Computed values

- MgRh4ZnAl2 (P4/mmm, no. 123): r2SCAN average atomic basin volume of magnesium from Bader analysis 4.7 Å^3, average atomic basin volume of rhodium from Bader analysis 20.3 Å^3, average atomic basin volume of zinc from Bader analysis 10.3 Å^3, average atomic basin volume of aluminum from Bader analysis 5.8 Å^3
- Hg9O2F14 (P-3): r2SCAN+rVV10 average atomic basin volume of mercury from Bader analysis 18.5 Å^3, average atomic basin volume of oxygen from Bader analysis 12.1 Å^3, average atomic basin volume of fluorine from Bader analysis 13.4 Å^3
- TlIn2AlF6 (P-1, no. 2): r2SCAN average atomic basin volume of thallium from Bader analysis 30.1 Å^3, average atomic basin volume of indium from Bader analysis 26.2 Å^3, average atomic basin volume of aluminum from Bader analysis 3.0 Å^3, average atomic basin volume of fluorine from Bader analysis 13.9 Å^3
- Na2ZnS2 (Ibam, no. 72): r2SCAN average atomic basin volume of sodium from Bader analysis 9.9 Å^3, average atomic basin volume of zinc from Bader analysis 12.6 Å^3, average atomic basin volume of sulfur from Bader analysis 35.9 Å^3
- Ti3NbGa2 (P4/mmm, no. 123): r2SCAN average atomic basin volume of titanium from Bader analysis 12.1 Å^3, average atomic basin volume of niobium from Bader analysis 20.9 Å^3, average atomic basin volume of gallium from Bader analysis 20.3 Å^3
- EuAl2S4 (Cccm, no. 66): r2SCAN average atomic basin volume of europium from Bader analysis 21.2 Å^3, average atomic basin volume of aluminum from Bader analysis 5.1 Å^3, average atomic basin volume of sulfur from Bader analysis 32.1 Å^3
- Tb3Au3Ga8 (Immm, no. 71): r2SCAN average atomic basin volume of terbium from Bader analysis 17.6 Å^3, average atomic basin volume of gold from Bader analysis 22.2 Å^3, average atomic basin volume of gallium from Bader analysis 17.8 Å^3
- Ag4AuIn (C2/m, no. 12): r2SCAN average atomic basin volume of silver from Bader analysis 17.4 Å^3, average atomic basin volume of gold from Bader analysis 20.7 Å^3, average atomic basin volume of indium from Bader analysis 17.5 Å^3
- Mg2IrCu3 (R-3m, no. 166): r2SCAN average atomic basin volume of magnesium from Bader analysis 6.0 Å^3, average atomic basin volume of iridium from Bader analysis 28.4 Å^3, average atomic basin volume of copper from Bader analysis 15.4 Å^3
- BaCaLa2Rh (P4/mmm): r2SCAN average atomic basin volume of barium from Bader analysis 42.3 Å^3, average atomic basin volume of calcium from Bader analysis 20.0 Å^3, average atomic basin volume of lanthanum from Bader analysis 43.0 Å^3, average atomic basin volume of rhodium from Bader analysis 44.7 Å^3
- U3Co3Sb4 (I-43d): r2SCAN average atomic basin volume of uranium from Bader analysis 21.0 Å^3, average atomic basin volume of cobalt from Bader analysis 14.5 Å^3, average atomic basin volume of antimony from Bader analysis 25.0 Å^3
- SrBi2SnO6 (R3, no. 146): r2SCAN average atomic basin volume of strontium from Bader analysis 16.5 Å^3, average atomic basin volume of bismuth from Bader analysis 19.9 Å^3, average atomic basin volume of tin from Bader analysis 10.8 Å^3, average atomic basin volume of oxygen from Bader analysis 14.9 Å^3